DFT results

Within HSE06, Hf4N2O5 (I4cm) (remark: without LO-TO splitting) is found to have a highest-frequency Γ mode without LO–TO splitting of 792 cm^-1.